We ran DFT-r2SCAN on Mo1 Zn4 Zr5 (P4/mmm) and found that its net spin moment is 0.00 μ_B/atom.

We ran DFT-r2SCAN on Ir1 O4 Ta1 (100) (I4₁md) and found that its ionization energy is 5.79 eV.